Simulation summary

| Compound | Space group | Case | Functional | Remark | Result | measured |
|---|---|---|---|---|---|---|
| Cr6FeNi5 | Immm, no. 71 | - | SCAN+rVV10 | - | DOS near E_F (about ±0.4 eV) 0.886 states/eV per atom; spin polarization near the Fermi level 55.11 %; highest spin magnetic moment among all atomic sites 2.827 μB | - |
| L10 MnPt | - | +3% (100) biaxial strain | HSE03 | doubtful: the run may have ended in a false, metastable or unconverged electronic or spin state | DOS near E_F (about ±0.4 eV) 0.299 states/eV per atom | - |
| HgPbTe2 | C2/m, no. 12 | -2.4% (010) biaxial strain | HSE | - | DOS near E_F (about ±0.4 eV) 0.223 states/eV per atom | - |
| CdCrPt2 | P4/mmm, no. 123 | - | r²SCAN | - | DOS near E_F (about ±0.4 eV) 0.670 states/eV per atom; highest spin magnetic moment among all atomic sites 3.004 μB | - |
| Nb15Sn | Pm-3m, no. 221 | - | vdW-DF2 | - | DOS near E_F (about ±0.4 eV) 1.168 states/eV per atom | - |
| Mg2N4TaZr | Imma, no. 74 | ordered, space group Imma, 46% unlike pairs | GGA-PBEsol | - | DOS near E_F (about ±0.4 eV) 0.210 states/eV per atom; energy relative to the P2/m ordering -5.079 meV atom⁻¹ | - |
| MoNbSe5 | P2_1/m, no. 11 | constrained to the NbCrSe5 lattice | rMGGAC | - | DOS near E_F (about ±0.4 eV) 0.228 states/eV per atom | - |
| C42H24N16S2 | P-1 | - | rVV10 | - | DOS near E_F (about ±0.4 eV) 0.069 states/eV per atom; Hill-averaged shear modulus G_H 5.59 GPa; VRH-averaged elastic modulus E 14.91 GPa; Poisson's ratio (Voigt–Reuss–Hill average) 0.335 | - |
| Al9NiRu2Ta4 | P4mm, no. 99 | (001) biaxial strain, ε_∥ = -4.5%, ε_⊥ = 0 | MGGAC | - | DOS near E_F (about ±0.4 eV) 0.548 states/eV per atom | - |
| Co2Ir12Ni | I4/m, no. 87 | - | rMS-RPBEl | - | DOS near E_F (about ±0.4 eV) 0.987 states/eV per atom; spin polarization near the Fermi level -0.92 %; highest spin magnetic moment among all atomic sites 1.666 μB | - |
| Bi4SSc6Se | C2, no. 5 | - | LAK | - | DOS near E_F (about ±0.4 eV) 0.449 states/eV per atom | - |
| Ti2TaNbCo4Al4 | Cm | - | GGA-PBEsol | - | DOS near E_F (about ±0.4 eV) 0.685 states/eV per atom | - |
| Fe2GeMn2Sc4Si3 | Pm, no. 6 | +1.5% (010) biaxial strain | GGA-PBEsol | - | DOS near E_F (about ±0.4 eV) 0.722 states/eV per atom; spin polarization near the Fermi level -2.90 %; highest spin magnetic moment among all atomic sites 1.516 μB; strain energy 2.620 meV atom⁻¹; average in-plane stress (tensile positive) 1.986 GPa | - |
| Ir4Mg3Nb | Cmmm, no. 65 | - | HSE | - | DOS near E_F (about ±0.4 eV) 0.232 states/eV per atom | - |
| Hf2NbSnS8 | P2/m | - | BEEF-vdW | - | DOS near E_F (about ±0.4 eV) 0.291 states/eV per atom | - |
| In2LaO4 | Cmcm, no. 63 | - | HSE | - | DOS near E_F (about ±0.4 eV) 0.169 states/eV per atom | - |
| Pt3Ni3GeSi5 | P4mm | - | optB86b-vdW | - | DOS near E_F (about ±0.4 eV) 0.295 states/eV per atom | - |
| Ni2PtRu3 | Pmma, no. 51 | constrained to the Fe3PtNi2 lattice | rSCAN | - | DOS near E_F (about ±0.4 eV) 1.213 states/eV per atom | - |
| CrIr4Ta8V3 | Pm-3m, no. 221 | - | OFR2 | - | DOS near E_F (about ±0.4 eV) 0.643 states/eV per atom | - |
| HfPd9Sn2 | P4/mmm, no. 123 | - | GGA-PBEsol | - | DOS near E_F (about ±0.4 eV) 0.280 states/eV per atom; Hill-averaged shear modulus G_H 77.35 GPa; VRH-averaged elastic modulus E 203.8 GPa; c11 264.5 GPa; c12 149.8 GPa; c13 145.4 GPa | - |
| Rh2Si2U | Fmmm, no. 69 | +0.75% (110) biaxial strain | GGA-PBEsol | - | DOS near E_F (about ±0.4 eV) 1.526 states/eV per atom; highest spin magnetic moment among all atomic sites 1.693 μB; strain energy 2.520 meV atom⁻¹; average in-plane stress (tensile positive) 3.169 GPa | unstrained Rh2Si2U (ThCr2Si2 type, I4/mmm): ordered moment 2 μB (for U) |
| Co3Mn2Pt3ReV3 | P-1, no. 2 | (100) biaxial strain, ε_∥ = +1.5%, ε_⊥ = 0 | r²SCAN | doubtful | DOS near E_F (about ±0.4 eV) 0.716 states/eV per atom; spin polarization near the Fermi level -40.47 %; highest spin magnetic moment among all atomic sites 3.655 μB; strain energy 8.264 meV atom⁻¹; average in-plane stress (tensile positive) 6.245 GPa | - |
| AlGa2N3Ti6 | C2/c, no. 15 | - | HSE | - | DOS near E_F (about ±0.4 eV) 0.315 states/eV per atom | - |
| Fe7Nb6 mu phase | - | - | MS1 | - | DOS near E_F (about ±0.4 eV) 0.914 states/eV per atom; spin polarization near the Fermi level -3.72 %; highest spin magnetic moment among all atomic sites 1.797 μB | - |
| LaOTe | Cmce, no. 64 | - | AM05 | - | DOS near E_F (about ±0.4 eV) 0.207 states/eV per atom | - |
| MgRu2ScZr2 | P4mm, no. 99 | - | r²SCAN | - | DOS near E_F (about ±0.4 eV) 0.610 states/eV per atom; energy relative to the I4mm ordering -8.336 meV atom⁻¹ | - |
| In2PdRh | Pm-3m, no. 221 | - | rVV10 | - | DOS near E_F (about ±0.4 eV) 0.554 states/eV per atom | - |
| L12 LaSn3 | Pm-3m | - | r²SCAN | - | DOS near E_F (about ±0.4 eV) 0.560 states/eV per atom; highest Gamma-point phonon wavenumber of the calculated cell 141.9 cm-1 | - |
| YFeCd5 | P4/mmm | -1.6% biaxial strain in the (110) plane | HSE | not the ground state | DOS near E_F (about ±0.4 eV) 0.439 states/eV per atom; highest spin magnetic moment among all atomic sites 3.137 μB | - |
| PtNiAl2 | Fm-3m | - | GGA-PBEsol | - | DOS near E_F (about ±0.4 eV) 0.413 states/eV per atom | - |
| LiP2S6V | P2/c, no. 13 | - | BEEF-vdW | not the ground state | DOS near E_F (about ±0.4 eV) 0.213 states/eV per atom; spin polarization near the Fermi level 78.99 %; highest spin magnetic moment among all atomic sites 1.810 μB | - |
| ScGeTe4 | Cmc21 | at 3 GPa | LDA | - | DOS near E_F (about ±0.4 eV) 0.408 states/eV per atom | - |